First-principles data

a-Se-Te-Sb (35 at.% Te and 27 at.% Sb, balance Se) / r2SCAN with HSE06's shift / calculated Tauc gap 1.055 eV / refractive index at 1550 nm 3.637
a-Se-Te-As (28 at.% Te and 8 at.% As, balance Se) / r2SCAN with HSE06's shift / calculated Tauc gap 1.153 eV / refractive index at 1550 nm 3.124
amorphous Al85Ge10La5 oxide / r2SCAN+U with HSE06's shift (remark: a learned potential made the glass) / calculated Tauc gap 5.225 eV / refractive index at 633 nm 1.725
amorphous Sb37Se51S12 / r2SCAN with HSE06's shift / calculated Tauc gap 1.525 eV / refractive index at 1550 nm 3.041
a-Te-Sb-Ga (18 at.% Sb and 8 at.% Ga, balance Te) / r2SCAN with HSE06's shift (remark: a learned potential made the glass; this method failed a lab check: Tauc gap, between like materials) / calculated Tauc gap 0.620 eV
amorphous silicon lanthanum strontium oxide (Si<sub>0.66</sub>La<sub>0.29</sub>Sr<sub>0.05</sub>O<sub>1.805</sub>) / r2SCAN+U with HSE06's shift (remark: a learned potential made the glass) / calculated Tauc gap 6.299 eV / refractive index at 633 nm 1.700
a-SiLaAlON (31 at.% Si, 7.3 at.% La, 2.4 at.% Al, 24.3 at.% O and 34.9 at.% N) / r2SCAN+U with HSE06's shift (remark: a learned potential made the glass) / calculated Tauc gap 4.340 eV / refractive index at 633 nm 1.928